When VTe2 (P63/mmc) is calculated with r2SCAN+rVV10, the ρλ product along the least favorable axis is 87.0 ×10⁻¹⁶ Ω m² and the spin polarization of the current is -30 %.